{"compound": "Cs3O14V5", "space_group": "P31m", "method": "r2SCAN", "electron DOS effective mass [m_e]": 6.7, "conduction band effective density of states Nc at 300 K [per cm³]": 4.4e+20, "energy distance from the lowest conduction band to the next [eV]": 0.00, "effective mass of holes [m_e]": 3.6, "density of states effective mass of holes [m_e]": 11, "300 K effective density of valence-band states NV [per cm³]": 9.3e+20}
{"compound": "Li3Mg2PaSe6", "space_group": "C2/m", "method": "r2SCAN", "electron DOS effective mass [m_e]": 25, "conduction band effective density of states Nc at 300 K [per cm³]": 3.1e+21, "energy distance from the lowest conduction band to the next [eV]": 0.13, "effective mass of holes [m_e]": 0.86, "density of states effective mass of holes [m_e]": 1.7, "300 K effective density of valence-band states NV [per cm³]": 5.7e+19}
{"compound": "defect chalcopyrite Al2HgS4", "method": "r2SCAN", "electron DOS effective mass [m_e]": 0.29, "conduction band effective density of states Nc at 300 K [per cm³]": 4e+18, "energy distance from the lowest conduction band to the next [eV]": 1.47, "effective mass of holes [m_e]": 2.3, "density of states effective mass of holes [m_e]": 6.7, "300 K effective density of valence-band states NV [per cm³]": 4.3e+20}
{"compound": "Cr2O11Ta2", "space_group": "R-3m", "method": "r²SCAN+rVV10", "electron DOS effective mass [m_e]": 4.3, "conduction band effective density of states Nc at 300 K [per cm³]": 2.2e+20, "energy distance from the lowest conduction band to the next [eV]": 0.00, "effective mass of holes [m_e]": 3.1, "density of states effective mass of holes [m_e]": 11, "300 K effective density of valence-band states NV [per cm³]": 9e+20}
{"compound": "Br8Cd3Sn", "space_group": "R-3m", "method": "r²SCAN+rVV10", "electron DOS effective mass [m_e]": 0.35, "conduction band effective density of states Nc at 300 K [per cm³]": 5.1e+18, "energy distance from the lowest conduction band to the next [eV]": 0.50, "effective mass of holes [m_e]": 1.7, "density of states effective mass of holes [m_e]": 6.6, "300 K effective density of valence-band states NV [per cm³]": 4.2e+20}
{"compound": "Ba2O6PuTi", "space_group": "Fm-3m", "method": "r2SCAN", "electron DOS effective mass [m_e]": 30, "conduction band effective density of states Nc at 300 K [per cm³]": 4.2e+21, "energy distance to the next-lowest conduction band with the same spin orientation [eV]": 0.00, "density of states effective mass of holes [m_e]": 38, "300 K effective density of valence-band states NV [per cm³]": 5.8e+21, "spacing between the uppermost valence band and the next one of like spin [eV]": 0.09}
{"compound": "BBaScSe4", "space_group": "P2_1/m", "method": "r2SCAN", "electron DOS effective mass [m_e]": 1.9, "conduction band effective density of states Nc at 300 K [per cm³]": 6.4e+19, "energy distance from the lowest conduction band to the next [eV]": 0.28, "effective mass of holes [m_e]": 0.70, "density of states effective mass of holes [m_e]": 1.2, "300 K effective density of valence-band states NV [per cm³]": 3.3e+19}
{"compound": "HgGa2Po4", "space_group": "I-4", "method": "r²SCAN+rVV10", "electron DOS effective mass [m_e]": 0.025, "conduction band effective density of states Nc at 300 K [per cm³]": 1e+17, "energy distance from the lowest conduction band to the next [eV]": 1.13, "effective mass of holes [m_e]": 0.36, "density of states effective mass of holes [m_e]": 0.75, "300 K effective density of valence-band states NV [per cm³]": 1.6e+19}
{"compound": "CaFeLa2O6", "space_group": "P-1", "method": "r²SCAN+U", "electron DOS effective mass [m_e]": 4.1, "conduction band effective density of states Nc at 300 K [per cm³]": 2.1e+20, "energy distance to the next-lowest conduction band with the same spin orientation [eV]": 0.01, "effective mass of holes [m_e]": 14, "density of states effective mass of holes [m_e]": 13, "300 K effective density of valence-band states NV [per cm³]": 1.2e+21}
{"compound": "LiNbO5Si", "space_group": "C2/c", "method": "r2SCAN", "electron DOS effective mass [m_e]": 3.2, "conduction band effective density of states Nc at 300 K [per cm³]": 1.4e+20, "energy distance from the lowest conduction band to the next [eV]": 0.22, "effective mass of holes [m_e]": 3.2, "density of states effective mass of holes [m_e]": 7.9, "300 K effective density of valence-band states NV [per cm³]": 5.6e+20}
{"compound": "Ca2CeP4Zr", "space_group": "P2/m", "method": "r2SCAN", "electron DOS effective mass [m_e]": 0.47, "conduction band effective density of states Nc at 300 K [per cm³]": 8.1e+18, "energy distance from the lowest conduction band to the next [eV]": 0.02, "effective mass of holes [m_e]": 0.63, "density of states effective mass of holes [m_e]": 1.0, "300 K effective density of valence-band states NV [per cm³]": 2.5e+19}
{"compound": "F6TiTl3", "space_group": "Immm", "method": "r²SCAN+U", "electron DOS effective mass [m_e]": 1.4, "conduction band effective density of states Nc at 300 K [per cm³]": 4e+19, "energy distance to the next-lowest conduction band with the same spin orientation [eV]": 0.34, "spin splitting between the conduction band edges [eV]": 0.02, "effective mass of holes [m_e]": 23, "density of states effective mass of holes [m_e]": 15}
{"compound": "Ag2As2Si", "space_group": "I-42d", "method": "r2SCAN", "electron DOS effective mass [m_e]": 0.39, "conduction band effective density of states Nc at 300 K [per cm³]": 6.1e+18, "energy distance from the lowest conduction band to the next [eV]": 0.05, "effective mass of holes [m_e]": 0.14, "density of states effective mass of holes [m_e]": 0.18, "300 K effective density of valence-band states NV [per cm³]": 2e+18}
{"compound": "alpha-OsP4", "method": "r2SCAN", "electron DOS effective mass [m_e]": 0.56, "conduction band effective density of states Nc at 300 K [per cm³]": 1.1e+19, "energy distance from the lowest conduction band to the next [eV]": 0.78, "effective mass of holes [m_e]": 0.65, "density of states effective mass of holes [m_e]": 2.2, "300 K effective density of valence-band states NV [per cm³]": 8e+19}
{"compound": "SSeZr", "space_group": "P6_3mc", "method": "r²SCAN+rVV10", "electron DOS effective mass [m_e]": 5.1, "conduction band effective density of states Nc at 300 K [per cm³]": 2.9e+20, "energy distance from the lowest conduction band to the next [eV]": 0.00, "effective mass of holes [m_e]": 0.46, "density of states effective mass of holes [m_e]": 1.1, "300 K effective density of valence-band states NV [per cm³]": 2.8e+19}
{"compound": "Ba6FS15Ti5", "space_group": "C222_1", "method": "r2SCAN", "electron DOS effective mass [m_e]": 3.1, "conduction band effective density of states Nc at 300 K [per cm³]": 1.4e+20, "energy distance to the next-lowest conduction band with the same spin orientation [eV]": 0.00, "effective mass of holes [m_e]": 2.4, "density of states effective mass of holes [m_e]": 2.1, "300 K effective density of valence-band states NV [per cm³]": 7.8e+19}
{"compound": "C7H12AgN5S3", "space_group": "P-1", "method": "r²SCAN+rVV10", "electron DOS effective mass [m_e]": 3.8, "conduction band effective density of states Nc at 300 K [per cm³]": 1.8e+20, "energy distance from the lowest conduction band to the next [eV]": 0.12, "effective mass of holes [m_e]": 5.0, "density of states effective mass of holes [m_e]": 5.3, "300 K effective density of valence-band states NV [per cm³]": 3.1e+20}
{"compound": "C20H18F4N2NiO6", "space_group": "P-1", "method": "r²SCAN+rVV10", "electron DOS effective mass [m_e]": 4.1, "conduction band effective density of states Nc at 300 K [per cm³]": 2.1e+20, "energy distance to the next-lowest conduction band with the same spin orientation [eV]": 0.01, "spin splitting between the conduction band edges [eV]": 0.02, "effective mass of holes [m_e]": 44, "density of states effective mass of holes [m_e]": 8.6}
{"compound": "KRb2S4V", "space_group": "Pmmn", "method": "r²SCAN+rVV10", "electron DOS effective mass [m_e]": 1.8, "conduction band effective density of states Nc at 300 K [per cm³]": 5.9e+19, "energy distance from the lowest conduction band to the next [eV]": 0.12, "effective mass of holes [m_e]": 1.3, "density of states effective mass of holes [m_e]": 2.4, "300 K effective density of valence-band states NV [per cm³]": 9.3e+19}
{"compound": "C7H6CoN4", "space_group": "C2/c", "method": "r²SCAN+rVV10", "electron DOS effective mass [m_e]": 16, "conduction band effective density of states Nc at 300 K [per cm³]": 1.6e+21, "energy distance to the next-lowest conduction band with the same spin orientation [eV]": 0.14, "effective mass of holes [m_e]": 7.2, "in-plane effective mass of holes [m_e]": 5.9, "density of states effective mass of holes [m_e]": 11}
{"compound": "C6H15CdN9O3", "space_group": "Cc", "method": "r²SCAN+rVV10", "electron DOS effective mass [m_e]": 8.5, "conduction band effective density of states Nc at 300 K [per cm³]": 6.2e+20, "energy distance from the lowest conduction band to the next [eV]": 0.00, "effective mass of holes [m_e]": 43, "density of states effective mass of holes [m_e]": 14, "300 K effective density of valence-band states NV [per cm³]": 1.3e+21}
{"compound": "AgBr4NaRb2", "space_group": "Imma", "method": "r²SCAN+rVV10", "electron DOS effective mass [m_e]": 0.34, "conduction band effective density of states Nc at 300 K [per cm³]": 5e+18, "energy distance from the lowest conduction band to the next [eV]": 1.35, "effective mass of holes [m_e]": 2.3, "density of states effective mass of holes [m_e]": 4.4, "300 K effective density of valence-band states NV [per cm³]": 2.3e+20}
{"compound": "AgBaLaS3", "space_group": "C2/m", "method": "r²SCAN+rVV10", "electron DOS effective mass [m_e]": 0.54, "conduction band effective density of states Nc at 300 K [per cm³]": 9.9e+18, "energy distance from the lowest conduction band to the next [eV]": 0.47, "effective mass of holes [m_e]": 0.86, "density of states effective mass of holes [m_e]": 1.7, "300 K effective density of valence-band states NV [per cm³]": 5.6e+19}
{"compound": "Li5O6Tc", "space_group": "C2/m", "method": "r2SCAN", "electron DOS effective mass [m_e]": 2.8, "conduction band effective density of states Nc at 300 K [per cm³]": 1.2e+20, "energy distance from the lowest conduction band to the next [eV]": 0.29, "effective mass of holes [m_e]": 2.7, "density of states effective mass of holes [m_e]": 7.1, "300 K effective density of valence-band states NV [per cm³]": 4.8e+20}
{"compound": "CoKO2", "space_group": "I-42d", "method": "r²SCAN+U", "electron DOS effective mass [m_e]": 2.0, "conduction band effective density of states Nc at 300 K [per cm³]": 7.1e+19, "energy distance to the next-lowest conduction band with the same spin orientation [eV]": 0.91, "effective mass of holes [m_e]": 5.3, "density of states effective mass of holes [m_e]": 4.7, "300 K effective density of valence-band states NV [per cm³]": 2.6e+20}
{"compound": "BiCuO2", "space_group": "R-3m", "method": "r2SCAN", "electron DOS effective mass [m_e]": 0.42, "conduction band effective density of states Nc at 300 K [per cm³]": 6.8e+18, "energy distance from the lowest conduction band to the next [eV]": 3.07, "effective mass of holes [m_e]": 1.4, "density of states effective mass of holes [m_e]": 6.3, "300 K effective density of valence-band states NV [per cm³]": 4e+20}
{"compound": "C10H15N5O2", "space_group": "P-1", "method": "r²SCAN+rVV10", "electron DOS effective mass [m_e]": 9.8, "conduction band effective density of states Nc at 300 K [per cm³]": 7.7e+20, "energy distance from the lowest conduction band to the next [eV]": 0.29, "effective mass of holes [m_e]": 3.9, "density of states effective mass of holes [m_e]": 3.4, "300 K effective density of valence-band states NV [per cm³]": 1.6e+20}
{"compound": "SrLaCrSnO6", "space_group": "Pc", "method": "r²SCAN+U", "electron DOS effective mass [m_e]": 1.0, "conduction band effective density of states Nc at 300 K [per cm³]": 2.7e+19, "energy distance to the next-lowest conduction band with the same spin orientation [eV]": 0.00, "spin splitting between the conduction band edges [eV]": 0.75, "effective mass of holes [m_e]": 3.7, "density of states effective mass of holes [m_e]": 3.7}
{"compound": "C24H34N4NiS4", "space_group": "P-1", "method": "r²SCAN+rVV10", "electron DOS effective mass [m_e]": 14, "conduction band effective density of states Nc at 300 K [per cm³]": 1.3e+21, "energy distance from the lowest conduction band to the next [eV]": 0.37, "effective mass of holes [m_e]": 33, "density of states effective mass of holes [m_e]": 13, "300 K effective density of valence-band states NV [per cm³]": 1.2e+21}
{"compound": "Cr2GeS6Tl2", "space_group": "C2/m", "method": "r2SCAN", "electron DOS effective mass [m_e]": 3.8, "conduction band effective density of states Nc at 300 K [per cm³]": 1.9e+20, "energy distance to the next-lowest conduction band with the same spin orientation [eV]": 0.08, "effective mass of holes [m_e]": 0.66, "density of states effective mass of holes [m_e]": 1.7, "300 K effective density of valence-band states NV [per cm³]": 5.6e+19}
{"compound": "La2LiO6Re", "space_group": "P2_1/c", "method": "r2SCAN", "electron DOS effective mass [m_e]": 6.5, "conduction band effective density of states Nc at 300 K [per cm³]": 4.1e+20, "energy distance to the next-lowest conduction band with the same spin orientation [eV]": 0.00, "effective mass of holes [m_e]": 13, "density of states effective mass of holes [m_e]": 9.7, "300 K effective density of valence-band states NV [per cm³]": 7.6e+20}
{"compound": "alpha-AlF3", "space_group": "R-3c", "method": "r2SCAN", "electron DOS effective mass [m_e]": 0.55, "conduction band effective density of states Nc at 300 K [per cm³]": 1e+19, "effective mass of holes [m_e]": 5.5, "density of states effective mass of holes [m_e]": 11, "300 K effective density of valence-band states NV [per cm³]": 8.7e+20, "energy separation ΔE to the next valence band [eV]": 0.00}